Computed values

crystal & system & method & remark & minimum harmonic wavenumber among the band's modes [1/cm] & highest harmonic normal-mode frequency within the band [1/cm] & harmonic infrared absorption frequency for surface-normal polarisation [1/cm] & harmonic wavenumber for an electric field parallel to the surface [1/cm] \\
\hline
α-cristobalite SiO2(101) with 4.9 single silanols per nm² & band of the Si-O stretch of OH bonded to Si (2 modes per cell) at the reacting site after the step Hf-O-H* + InMe3 → Hf-O-InMe2* + CH4 (earlier: HfCl4 binds at O-H and loses Cl as HCl, then H2O replaces the grafted group's Cl with OH, releasing HCl (three times)), 1.6 nm² cell & r²SCAN+rVV10 & such values missed their lab check in r2SCAN+rVV10; the product may have lower forms & 945 & 966 & 958 & 951 \\